DFT results

HSE06-D3//r2SCAN+rVV10 predicts that SiPh(OMe)3 adsorbed on Si(100)-(2×1), with one Cl on each dimer atom (coverage 0.42 per nm², intact) (remark: not checked against measurements) has an adsorption energy (negative if bound) of -0.62 eV.
rev-vdW-DF2//r2SCAN+rVV10 gives Si2H6 adsorbed on β-Si3N4(0001) with 6.0 F and 6.0 NH per nm² (coverage 0.67 per nm², intact) (remark: not checked against measurements) an adsorption energy (negative if bound) of -0.31 eV.
r2SCAN+rVV10 predicts that EtSH adsorbed on bare anatase TiO2(101) (coverage 0.86 per nm², intact) (remark: not checked against measurements) has an adsorption energy (negative if bound) of -1.02 eV.
RPA+rSE@PBEsol//r2SCAN+rVV10 predicts that SiMe3Cl adsorbed on hydroxylated α-Al2O3(0001), with 15.3 bridging OH per nm² (coverage 0.73 per nm², intact) (remark: not checked against measurements) has an adsorption energy (negative if bound) of -0.47 eV.
rev-vdW-DF2//r2SCAN+rVV10 predicts that Hf(MeCp)2Me(OMe) adsorbed on dried amorphous SiO2, with strained, exposed Si and 1.4 free OH per nm² (coverage 0.69 per nm², intact) (remark: the same calculation in r2SCAN+rVV10 missed its lab check; one small patch, and a learned potential made the glass; the surface is metastable, as it has a lower form) has an adsorption energy (negative if bound) of -1.83 eV.
r2SCAN+rVV10 gives SiMe3(OMe) adsorbed on bare Rh(111) (not dissociated, surface concentration 1.01E14 cm-2) (remark: this method missed its lab check) an adsorption energy (negative if bound) of -1.03 eV.
ωB97M-V//r2SCAN+rVV10 gives SiH3(NMe2) adsorbed on fluorinated monoclinic HfO2(-111), with 18.3 F per nm² (not dissociated, surface concentration 0.76E14 cm-2) (remark: not checked against measurements; the surface is metastable, as it has a lower form; a bond of the surface opens) an adsorption energy (negative if bound) of -1.02 eV.
ωB97M-V//r2SCAN+rVV10 gives adsorbed SiBr4 on the hydroxylated (-111) surface of monoclinic ZrO2, with 4.5 bridging OH groups per nm² (not dissociated, surface concentration 0.75E14 cm-2) (remark: not checked against measurements; partly dissociated, with a bond stretched by over 18%; a bond of the surface opens) an adsorption energy (negative if bound) of -2.42 eV.
vdW-DF2 gives TiF4 on an initially clean (010) face of NiSi, orthorhombic Pnma cell, shortest axis b (not dissociated, surface concentration 0.89E14 cm-2) (remark: not checked against measurements; partly dissociated, with a bond stretched by over 18%; the thin slab distorts; the surface is metastable, as it has a lower form) an adsorption energy (negative if bound) of -0.56 eV.
r2SCAN+rVV10//rev-vdW-DF2 gives Zn(C2H5)F adsorbed on the W(110) surface (remark: the same calculation in rev-vdW-DF2 missed its lab check; an adsorbate has partly split) an adsorption energy (negative if bound) of -2.42 eV and a formation energy (against Zn(s), CH4(g), HF(g) and H2(g)) of -0.32 eV.
ωB97M-V//r2SCAN+rVV10 predicts that SiH(NMe2)3 adsorbed on amorphous InGaZnO4 with 6.9 OH per nm² (not dissociated, surface concentration 0.86E14 cm-2) (remark: not checked against measurements; one small patch, and a learned potential made the glass; the surface is metastable, as it has a lower form; at best metastable, as a reacted form is lower in r2SCAN+rVV10) has an adsorption energy (negative if bound) of -1.23 eV.
optB88-vdW//rev-vdW-DF2 gives HCN adsorbed on the Co(0001) surface (remark: the same calculation in rev-vdW-DF2 missed its lab check) an adsorption energy (negative if bound) of -1.76 eV and a formation energy (against CH4(g), NH3(g) and H2(g)) of 1.34 eV.
r2SCAN+rVV10 in VASP gives C2H4 adsorbed on H-terminated 4H-SiC(0001), with one H on each top Si atom (not dissociated, surface concentration 1.02E14 cm-2) (remark: not checked against measurements) an adsorption energy (negative if bound) of -0.14 eV.
RPBE-D3//r2SCAN+rVV10 gives O3 on the clean rutile SnO2(110) surface (not dissociated, surface concentration 0.78E14 cm-2) (remark: depends on the slab's thickness) an adsorption energy (negative if bound) of -0.58 eV.
RPBE//rev-vdW-DF2 gives atomic Cl adsorbed on Si-terminated C54-TiSi2(111) precovered with 17.6 Ti per nm² (surface cell area 1.36 nm²) (remark: the same calculation in rev-vdW-DF2 missed its lab check on clean surfaces; the program warned about an electronic state) an adsorption energy (negative if bound) of -4.62 eV and a change in adsorption energy from the clean surface (positive if weaker) of -1.75 eV.
optB88-vdW//rev-vdW-DF2 predicts that Ru(C2H5)Cp(CO)2 adsorbed on Ru(10-11) (remark: the same calculation in rev-vdW-DF2 missed its lab check; some starts fell apart, so it may be short-lived) has an adsorption energy (negative if bound) of -3.17 eV and a formation energy (against Ru(s), CH4(g), H2O(g) and H2(g)) of 7.78 eV.